DFT results

r²SCAN+rVV10 with HSE06 band edges run on P63/mmc BaNiO3(11-20) on Fm-3m PbTe(110) finished: conduction offset (film less substrate) = 0.12 eV
r²SCAN+rVV10 with HSE06 band edges run on Bi2SiO5(110) (Cmc21) covered by InGaSb2(100) (P-4m2) [zincblende (110)] (remark: this method missed its lab check) finished: conduction offset (film less substrate) = -0.45 eV
r²SCAN+rVV10 with HSE06 band edges run on P63/mmc InGaO3(11-20) on Pbca PdSe2(001) (remark: this method missed its lab check) finished: conduction offset (film less substrate) = 1.02 eV
r²SCAN+rVV10 with HSE06 band edges run on GaP(110) (F-43m) covered by BiOI(001) (P4/nmm) (remark: this method missed its lab check) finished: conduction offset (film less substrate) = -1.46 eV
r²SCAN+rVV10 with HSE06 band edges run on PtAs2(100) (Pa-3) covered by BaZrN2(001) (P4/nmm) (remark: this method missed its lab check) finished: conduction offset (film less substrate) = 0.22 eV
r²SCAN+rVV10 with HSE06 band edges run on I4mm Pb2ZrTiO6(110) [perovskite (100)] on Fm-3m CaS(100) (remark: this method missed its lab check) finished: conduction offset (film less substrate) = -1.30 eV
r²SCAN+rVV10 with HSE06 band edges run on GeSb2Te4(0001) (R-3m) covered by HfSe3(001) (P21/m) (remark: this method missed its lab check) finished: conduction offset (film less substrate) = -0.05 eV
r²SCAN+rVV10 with HSE06 band edges run on I-4 Hg2GeSe4(001) on Fm-3m PbS(100) (remark: this method missed its lab check) finished: conduction offset (film less substrate) = -0.27 eV
r²SCAN+rVV10 with HSE06 band edges run on Fm-3m PbTe(100) on I4/mmm Rb2CaH4(001) (remark: this method missed its lab check) finished: conduction offset (film less substrate) = -2.35 eV
r²SCAN+rVV10 with HSE06 band edges run on TmOI(001) (P4/nmm) covered by BiOF(001) (P4/nmm) (remark: 4f levels left out; this method missed its lab check) finished: conduction offset (film less substrate) = -0.68 eV
r²SCAN+rVV10 with HSE06 band edges run on BiVO4(010) (C2/c) covered by CdSe(11-20) (P63mc) (remark: this method missed its lab check) finished: conduction offset (film less substrate) = -0.20 eV
r²SCAN+rVV10 with HSE06 band edges run on Fddd Sc2Te3(001) on I4mm Pb2ZrTiO6(100) [perovskite (110)] (remark: this method missed its lab check) finished: conduction offset (film less substrate) = -0.15 eV
r²SCAN+rVV10 with HSE06 band edges run on Cmc21 Ag2GeS3(100) on Fm-3m PbF2(111) (remark: this method missed its lab check) finished: conduction offset (film less substrate) = -2.07 eV
r²SCAN+rVV10 with HSE06 band edges run on CdSe(110) (F-43m) covered by PbBr2(100) (Pnma) (remark: this method missed its lab check) finished: conduction offset (film less substrate) = 0.62 eV
r²SCAN+rVV10 with HSE06 band edges run on I4/mmm CaO2(001) on R-3m NaTmS2(0001) (remark: 4f levels left out; this method missed its lab check) finished: conduction offset (film less substrate) = -0.47 eV
r²SCAN+rVV10 with HSE06 band edges run on AlN(11-20) (P63mc) covered by Bi2O3(010) (P21/c) (remark: this method missed its lab check) finished: conduction offset (film less substrate) = -2.31 eV